Relaxed structures from a DFT study of Y on Ti's site in TiO2 (I41/amd)

They can include metastable forms and reference structures, such as a clean host or a free molecule. Learned potentials proposed many of the starting structures, and made any amorphous part.

A periodic cell (O108Ti53Y, net moment 1 μB), relaxed in HSE06:
162
Lattice="-3.7775 7.5551 9.5809 -7.5551 3.7775 -9.5809 -13.2214 -1.8888 4.7904" pbc="T T T"
O -15.159 2.828 -6.39
O -11.418 2.827 -6.312
O -7.556 2.836 -6.196
Ti -13.234 2.821 -5.942
Ti -9.455 2.839 -5.925
Ti -5.672 2.836 -5.919
O -13.266 4.724 -5.561
O -9.466 4.727 -5.56
O -16.982 2.84 -4
O -13.243 2.827 -3.983
O -9.464 2.835 -3.956
O -9.401 6.606 -4.015
O -5.623 2.834 -3.949
Ti -17.008 4.728 -3.597
Ti -13.246 4.724 -3.595
Ti -9.428 4.725 -3.58
O -15.126 4.742 -3.173
O -11.339 4.713 -3.199
O -7.543 4.72 -3.17
O -13.193 0.92 -1.594
O -9.425 0.924 -1.605
O -5.65 0.931 -1.593
O -1.87 0.916 -1.613
O -20.775 4.712 -1.645
O -17.004 4.723 -1.61
O -13.235 4.673 -1.629
O -9.434 4.674 -1.626
O -5.663 4.733 -1.597
O -13.207 8.529 -1.627
O -9.462 8.521 -1.628
O -16.927 0.948 -1.525
Ti -11.341 4.61 -1.258
Ti -11.336 8.255 -1.308
Ti -11.34 0.906 -1.197
Ti -7.549 0.938 -1.184
Ti -3.776 0.937 -1.179
Ti -15.117 0.956 -1.152
Ti -18.883 4.727 -1.19
Ti -15.115 4.732 -1.195
Ti -7.552 4.717 -1.192
O -11.338 6.481 -0.901
O -18.866 2.845 -0.751
O -15.084 2.849 -0.766
O -11.321 2.785 -0.794
O -7.537 2.826 -0.774
O -3.744 2.834 -0.778
O -18.887 6.612 -0.772
O -15.078 6.621 -0.781
O -7.587 6.612 -0.778
O -11.328 8.322 0.603
O -11.323 4.685 0.741
O -11.309 0.934 0.785
O -7.563 0.94 0.789
O -3.807 0.95 0.793
O -15.137 0.957 0.807
O -18.902 4.734 0.787
O -15.143 4.74 0.776
O -7.546 4.719 0.778
O -15.149 8.499 0.788
Ti -18.88 2.841 1.213
Ti -15.121 2.847 1.194
Ti -11.31 2.813 1.199
Ti -7.549 2.83 1.196
Ti -3.777 2.835 1.2
Ti -11.329 6.545 1.187
Ti -22.654 6.607 1.178
Ti -18.893 6.61 1.207
Ti -15.12 6.616 1.203
Ti -7.559 6.608 1.196
Ti -15.173 10.388 1.247
Y -11.337 10.393 1.159
O -9.434 2.829 1.609
O -5.668 2.835 1.623
O -17.002 2.856 1.627
O -13.223 2.873 1.592
O -20.781 6.624 1.626
O -17.012 6.612 1.632
O -13.229 6.595 1.615
O -9.438 6.583 1.614
O -13.381 10.386 1.747
O -11.328 6.638 3.143
O -11.358 -0.977 3.165
O -7.562 2.833 3.175
O -3.78 2.827 3.182
O -15.115 2.906 3.168
O -11.321 2.895 3.15
O -18.903 6.606 3.188
O -15.117 6.636 3.179
O -7.556 6.62 3.177
Ti -13.224 -0.688 3.489
Ti -13.227 2.963 3.537
Ti -9.444 -0.953 3.614
Ti -16.997 2.843 3.601
Ti -9.442 2.842 3.594
Ti -5.676 2.819 3.596
Ti -1.894 2.82 3.59
Ti -20.776 6.621 3.607
Ti -17.007 6.618 3.604
Ti -9.438 6.617 3.597
Ti -5.667 6.609 3.586
Ti -13.228 6.659 3.583
O -13.219 1.09 3.89
O -9.489 0.949 4.011
O -17.007 4.73 4.022
O -9.438 4.733 4.014
O -5.685 4.72 4.005
O -13.212 4.787 4.008
O -20.8 8.495 4.043
O -17.043 8.484 4.039
O -13.239 8.504 4.036
O -9.418 8.494 4.042
O -13.217 -0.755 5.397
O -13.218 2.887 5.539
O -17.006 2.835 5.571
O -9.436 2.843 5.562
O -5.7 2.828 5.568
O -20.753 6.604 5.58
O -16.994 6.604 5.588
O -13.202 6.625 5.585
O -9.448 6.606 5.577
O -5.64 6.601 5.575
Ti -13.218 1.023 5.98
Ti -17 4.723 5.99
Ti -9.438 4.726 5.99
Ti -5.675 4.721 5.963
Ti -13.208 4.754 6.01
Ti -20.728 8.496 6.037
Ti -16.99 8.487 6.016
Ti -13.207 8.5 6.024
Ti -9.429 8.496 6.009
O -3.779 4.599 6.321
O -15.115 0.974 6.404
O -11.33 0.985 6.407
O -18.886 4.717 6.413
O -15.108 4.729 6.411
O -11.322 4.728 6.418
O -7.555 4.731 6.415
O -18.861 8.495 6.443
O -15.101 8.485 6.415
O -11.314 8.508 6.421
O -7.544 8.476 6.424
O -22.517 8.497 6.542
O -16.997 4.706 7.969
O -13.214 4.722 7.967
O -9.435 4.721 7.976
Ti -15.117 4.704 8.371
Ti -11.325 4.725 8.395
Ti -7.559 4.735 8.394
O -3.78 6.614 8.406
O -15.089 2.826 8.791
O -18.872 6.597 8.816
O -15.088 6.587 8.8
O -11.325 6.606 8.813
O -7.541 6.611 8.833
O -15.148 4.709 10.359
O -11.343 4.721 10.366
Ti -18.891 6.595 10.76
Ti -15.105 6.592 10.764
Ti -11.356 6.607 10.794
O -17.004 6.718 11.117
O -13.239 6.596 11.2
O -9.488 6.606 11.233

A periodic cell (O108Ti53Y, net moment 1 μB), relaxed in HSE06:
162
Lattice="-3.7775 7.5551 9.5809 -7.5551 3.7775 -9.5809 -13.2214 -1.8888 4.7904" pbc="T T T"
O -11.398 2.824 -6.402
O -15.115 2.851 -6.43
O -7.701 2.831 -6.285
Ti -13.27 2.84 -5.978
Ti -9.574 2.839 -5.931
Ti -5.923 2.836 -5.883
O -13.247 4.729 -5.574
O -9.517 4.728 -5.563
O -16.997 2.993 -4.142
O -13.206 2.841 -4.01
O -9.484 2.835 -3.986
O -9.467 6.614 -4.021
O -5.774 2.839 -3.931
Ti -13.227 4.732 -3.598
Ti -9.458 4.734 -3.589
Ti -16.998 4.785 -3.642
O -7.568 4.749 -3.201
O -15.11 4.761 -3.183
O -11.351 4.755 -3.171
O -9.396 0.933 -1.6
O -5.643 0.922 -1.613
O -1.882 0.923 -1.605
O -20.778 4.689 -1.617
O -16.999 4.709 -1.647
O -13.233 4.691 -1.614
O -9.46 4.697 -1.629
O -5.653 4.707 -1.63
O -13.223 8.5 -1.623
O -9.456 8.479 -1.643
O -13.092 0.95 -1.494
O -17.002 0.947 -1.22
Ti -7.517 0.953 -1.198
Ti -3.76 0.951 -1.185
Ti -18.881 4.721 -1.216
Ti -15.124 4.727 -1.208
Ti -11.343 4.727 -1.2
Ti -7.567 4.73 -1.243
Ti -11.338 8.495 -1.205
Ti -14.866 0.949 -1.087
Ti -11.221 0.953 -1.137
O -7.559 6.539 -0.87
O -18.86 2.815 -0.782
O -15.14 2.819 -0.768
O -11.284 2.847 -0.766
O -7.531 2.806 -0.801
O -3.762 2.832 -0.783
O -18.874 6.595 -0.802
O -15.11 6.602 -0.79
O -11.334 6.616 -0.784
O -11.323 10.387 -0.749
O -7.551 4.695 0.743
O -7.541 0.936 0.771
O -3.785 0.942 0.775
O -11.324 0.951 0.804
O -18.864 4.712 0.762
O -15.119 4.722 0.772
O -11.353 4.738 0.778
O -15.116 8.49 0.768
O -11.374 8.498 0.779
O -14.988 0.946 0.865
Ti -7.552 6.562 1.149
Ti -18.872 2.837 1.217
Ti -15.109 2.842 1.223
Ti -7.543 2.825 1.17
Ti -3.778 2.835 1.196
Ti -11.335 2.859 1.2
Ti -22.673 6.604 1.183
Ti -18.884 6.597 1.177
Ti -15.115 6.605 1.196
Ti -11.338 6.62 1.202
Ti -15.142 10.375 1.176
Ti -11.412 10.386 1.206
O -16.99 2.808 1.611
O -5.66 2.829 1.598
O -13.216 2.868 1.618
O -9.438 2.855 1.589
O -20.778 6.567 1.554
O -16.995 6.615 1.609
O -13.231 6.603 1.625
O -9.451 6.594 1.605
O -13.276 10.385 1.647
O -7.54 2.878 3.148
O -18.883 6.586 3.144
O -7.551 6.635 3.143
O -11.338 -0.922 3.165
O -3.786 2.842 3.164
O -15.109 2.853 3.182
O -11.335 2.878 3.166
O -15.121 6.606 3.172
O -11.337 6.657 3.175
Ti -9.45 -0.932 3.53
Ti -9.432 2.846 3.547
Ti -20.779 6.617 3.525
Ti -13.209 -0.938 3.596
Ti -16.997 2.834 3.6
Ti -13.208 2.844 3.59
Ti -5.674 2.842 3.582
Ti -1.898 2.832 3.585
Ti -17.006 6.606 3.589
Ti -13.231 6.61 3.592
Ti -9.436 6.611 3.572
Ti -5.677 6.61 3.579
O -20.779 8.501 3.801
O -9.438 1.03 3.917
O -13.215 0.947 4.004
O -17.008 4.723 4.009
O -13.221 4.729 4.011
O -5.662 4.737 3.998
O -9.439 4.771 3.995
O -17.026 8.496 4.043
O -13.284 8.489 4.036
O -9.411 8.526 4.022
O -20.774 6.463 5.435
O -9.439 2.878 5.534
O -13.251 -0.939 5.572
O -16.994 2.832 5.564
O -13.224 2.835 5.563
O -5.668 2.847 5.554
O -16.972 6.605 5.573
O -13.217 6.601 5.578
O -9.429 6.629 5.567
O -5.68 6.616 5.56
Ti -13.223 0.944 5.986
Ti -16.997 4.726 5.99
Ti -13.218 4.716 5.99
Ti -9.441 4.746 5.973
Ti -5.666 4.728 5.979
Y -20.782 8.504 6.027
Ti -16.934 8.496 5.999
Ti -13.202 8.478 5.987
Ti -9.425 8.495 6.003
O -15.113 0.952 6.405
O -11.338 0.974 6.393
O -18.881 4.699 6.396
O -15.107 4.713 6.409
O -11.328 4.731 6.397
O -7.554 4.733 6.401
O -3.79 4.737 6.399
O -15.074 8.491 6.445
O -11.323 8.476 6.401
O -7.542 8.538 6.408
O -22.855 8.496 6.58
O -18.71 8.496 6.583
O -13.215 4.704 7.96
O -9.439 4.715 7.954
O -17 4.755 7.964
Ti -15.106 4.719 8.378
Ti -11.327 4.716 8.37
Ti -7.558 4.715 8.372
O -15.121 2.831 8.783
O -18.909 6.629 8.814
O -15.063 6.602 8.812
O -11.313 6.593 8.791
O -7.555 6.604 8.8
O -11.342 4.704 10.345
O -15.108 4.711 10.356
Ti -11.334 6.597 10.743
Ti -18.885 6.6 10.799
Ti -15.114 6.596 10.766
O -13.223 6.632 11.142
O -16.994 6.568 11.201
O -9.459 6.592 11.182

A periodic cell (O108Ti53Y, charge -1), relaxed in HSE06:
162
Lattice="-3.7775 7.5551 9.5809 -7.5551 3.7775 -9.5809 -13.2214 -1.8888 4.7904" pbc="T T T"
O -15.156 2.823 -6.406
O -11.425 2.827 -6.308
O -7.555 2.833 -6.156
Ti -13.238 2.826 -5.948
Ti -9.466 2.828 -5.91
Ti -5.672 2.835 -5.908
O -13.272 4.726 -5.566
O -9.47 4.726 -5.556
O -16.983 2.839 -4.013
O -13.242 2.831 -3.987
O -9.408 6.611 -4.021
O -9.478 2.836 -3.947
O -5.618 2.834 -3.944
Ti -17.008 4.726 -3.605
Ti -13.241 4.723 -3.596
Ti -9.437 4.726 -3.584
O -15.126 4.745 -3.18
O -11.341 4.738 -3.203
O -7.545 4.722 -3.178
O -13.234 8.474 -1.652
O -9.436 8.467 -1.652
O -13.194 0.932 -1.607
O -9.428 0.927 -1.61
O -5.655 0.928 -1.603
O -1.893 0.971 -1.639
O -20.775 4.701 -1.647
O -17.006 4.718 -1.622
O -13.24 4.694 -1.634
O -9.432 4.698 -1.629
O -5.661 4.736 -1.606
O -16.92 0.949 -1.525
Ti -11.334 8.509 -1.287
Ti -7.553 0.941 -1.196
Ti -3.771 0.939 -1.193
Ti -15.116 0.953 -1.159
Ti -11.338 0.95 -1.202
Ti -18.895 4.726 -1.203
Ti -15.119 4.731 -1.203
Ti -11.341 4.728 -1.246
Ti -7.553 4.723 -1.201
O -11.338 6.531 -0.88
O -18.862 2.846 -0.753
O -11.32 2.806 -0.798
O -7.539 2.83 -0.785
O -3.766 2.836 -0.784
O -15.083 2.851 -0.771
O -18.888 6.609 -0.784
O -15.106 6.618 -0.783
O -7.564 6.611 -0.782
O -11.331 8.344 0.619
O -11.328 4.697 0.744
O -11.32 0.937 0.773
O -7.559 0.941 0.777
O -3.8 0.948 0.782
O -15.126 0.953 0.797
O -18.899 4.735 0.781
O -15.133 4.738 0.775
O -7.549 4.72 0.771
O -15.143 8.499 0.779
Ti -11.33 6.566 1.146
Ti -18.878 2.844 1.211
Ti -11.317 2.825 1.167
Ti -7.551 2.832 1.187
Ti -3.776 2.832 1.193
Ti -15.111 2.852 1.191
Ti -22.653 6.599 1.174
Ti -18.889 6.612 1.197
Ti -15.115 6.62 1.2
Ti -7.556 6.611 1.193
Ti -15.168 10.387 1.238
Y -11.338 10.395 1.193
O -9.436 2.828 1.594
O -5.667 2.835 1.61
O -16.998 2.858 1.619
O -13.22 2.854 1.582
O -20.768 6.633 1.608
O -17.006 6.612 1.625
O -13.227 6.596 1.608
O -9.439 6.59 1.605
O -13.389 10.384 1.765
O -11.331 -0.921 3.137
O -11.317 2.878 3.143
O -11.328 6.643 3.144
O -7.561 2.837 3.161
O -3.78 2.821 3.17
O -15.114 2.883 3.161
O -18.896 6.607 3.176
O -15.115 6.631 3.173
O -7.555 6.619 3.168
Ti -13.216 -0.919 3.505
Ti -13.214 2.851 3.542
Ti -9.449 -0.95 3.598
Ti -16.991 2.841 3.592
Ti -9.45 2.838 3.579
Ti -5.674 2.826 3.584
Ti -1.883 2.827 3.579
Ti -20.779 6.619 3.593
Ti -17.003 6.616 3.597
Ti -13.215 6.616 3.578
Ti -9.452 6.613 3.583
Ti -5.668 6.609 3.586
O -13.215 1.036 3.903
O -9.465 0.95 4.003
O -17.003 4.728 4.015
O -9.44 4.731 4
O -5.68 4.717 3.991
O -13.211 4.767 4.001
O -20.808 8.495 4.032
O -17.044 8.484 4.033
O -13.244 8.497 4.039
O -9.411 8.492 4.037
O -13.218 -0.776 5.411
O -13.221 2.87 5.532
O -17.001 2.834 5.566
O -9.445 2.84 5.551
O -5.691 2.832 5.557
O -20.755 6.606 5.571
O -16.994 6.603 5.582
O -13.203 6.615 5.581
O -9.466 6.602 5.568
O -5.667 6.6 5.563
Ti -13.22 1.003 5.938
Ti -16.997 4.718 5.989
Ti -13.216 4.741 5.977
Ti -9.445 4.723 5.979
Ti -5.677 4.712 5.965
Ti -20.732 8.497 6.029
Ti -16.99 8.484 6.009
Ti -13.213 8.49 6.009
Ti -9.433 8.487 6.002
O -3.779 4.674 6.329
O -15.113 0.967 6.394
O -11.332 0.977 6.397
O -18.885 4.716 6.405
O -15.107 4.725 6.399
O -11.331 4.718 6.405
O -7.569 4.733 6.395
O -18.863 8.495 6.432
O -15.103 8.486 6.403
O -11.322 8.509 6.411
O -7.556 8.463 6.407
O -22.51 8.499 6.556
O -16.996 4.706 7.961
O -13.216 4.718 7.959
O -9.442 4.723 7.96
Ti -15.107 4.72 8.372
Ti -11.334 4.724 8.378
Ti -7.559 4.729 8.378
O -3.777 6.611 8.541
O -15.093 2.822 8.779
O -18.863 6.599 8.804
O -15.093 6.595 8.786
O -11.329 6.606 8.798
O -7.534 6.609 8.823
O -15.12 4.711 10.346
O -11.328 4.721 10.352
Ti -15.1 6.602 10.748
Ti -18.892 6.603 10.76
Ti -11.352 6.605 10.78
O -17.002 6.646 11.122
O -13.226 6.593 11.176
O -9.481 6.61 11.224
